transition-state theory on rev-vdW-DF2//r²SCAN+rVV10 gives the reaction O-SiHCl2* + H2O2 → O-SiHCl(OOH)* + HCl (co-reactant's ligand exchange; following O-H* + SiHCl3 → O-SiHCl2* + HCl; the grafted Si is bonded to one O of the surface) on α-cristobalite SiO2(101) surface with 4.9 single silanol groups/nm² (1.63 nm² cell) (remark: r2SCAN+rVV10 missed its lab check on barriers; a higher saddle may lie on the way) a log10(k/s⁻¹) from the adsorbed state at 300 °C of 6.8 and a log10(k/s⁻¹) from the adsorbed state at 400 °C of 7.4.